Calculated properties

* tetragonal CaIn$_2$Te$_4$ (#125): r²SCAN calculated density 5.34 g/cc, energy above the convex hull of competing phases 46 meV/atom, atomisation energy per atom 3.11 eV/atom
* tetragonal LiMnSb (#129): r2SCAN+rVV10 V/N 22.2 Å³/atom